First-principles data

According to PBEsol on rescaled r²SCAN geometries (VASP), In on Si's site at the I3 (T2) stacking fault on (0001) in Si in P63/mmc (charge -1) (remark: not checked against measurements) has a segregation energy at the site closest to the fault plane (negative = bound) of 0.022 eV.
According to CCSD(T) with measured sublimation enthalpies and rev-vdW-DF2's formation energy of the solid, the reaction NbI5(g) + 13/2 Si2H6(g) → NbSi2(s) + 5/4 SiI4(g) + 39/4 SiH4(g) has a ΔrH(298 K) of -3.95 eV.
According to LDA, rutile TiO2 with 1 Lu for Ti and 1 interstitial H in 8 formula units (lowest arrangement found, stress-free, space group P1, the ideal rutile cell's axes a ≤ b) (remark: not checked against measurements; undoped rutile TiO2 comes out much too soft; includes local shifts around the defects) has an average polar displacement of Ti along a of 0.056 angstrom, a b component of the average Ti polar displacement of 0.029 angstrom, an average Ti polar off-centering along c of 0.007 angstrom and a formal-charge ionic polarization of 11.3 μC/cm2.
According to r²SCAN ΔSCF on r²SCAN+rVV10 geometries, a surface Al atom (bonded to 4 O and F, and to N of the adsorbate; 1.7 Å below the adsorbate-free surface's top heavy atom) beside intact adsorbed aniline on amorphous Al2O3 with 7.2 F per nm² (coverage 0.90 per nm²) (remark: its lab check passed, but had no case like this; one small patch, and a learned potential made the glass; the surface is metastable, as it has a lower form; its calibration, in a metal, may not carry over; a bond of the surface opens) has an Al 2p3/2 binding energy (referenced to the vacuum level of the adsorbate-free surface, calibrated to one measured line) of 81.52 eV.
At the transition-state theory on PBE0-D3(BJ) level, the gas-phase reaction TiCp2Cl2 + H2O → TiCp2Cl(OH) + HCl (remark: not checked against measurements; the barrier from the reactants' complex may be much higher) shows a lg(k′/s⁻¹) at 200 °C and 100 Pa coreactant partial pressure, pseudo-first-order of -8.1, a lg(k′/s⁻¹) at 300 °C and 100 Pa coreactant partial pressure, pseudo-first-order of -6.3 and a lg(k′/s⁻¹) at 400 °C and 100 Pa coreactant partial pressure, pseudo-first-order of -5.1.
At the PBEsol on r²SCAN geometries level, Au on Mo's site in Mo2N in I41/amd (remark: not checked against measurements; the host's order may not be its lowest; the perfect host can distort, which makes this less sure; may not be converged with the cell's size) shows an E_sol(Au), μ_Au = E_bulk(Au), μ_Mo = E_bulk(Mo) of 1.91 eV.
According to RPBE on r²SCAN+rVV10 geometries, single Fe atom on freestanding pristine monolayer 1T-ZrS2 (remark: not checked against measurements) has an out-of-plane migration barrier through the layer from the landing site of 2.61 eV.
At the r²SCAN+rVV10 level, HfCl4 adsorbed on a full inhibitor layer of benzenethiol (bound by PhSH → C6H5* + S* + ½ H2; 1.9 per nm²) on clean ruthenium (0001) surface (A = 1.57 nm² per cell) (remark: not checked against measurements; the inhibitors move aside, over an unknown barrier) shows an E_ads of the molecule (negative = bound) of -0.78 eV.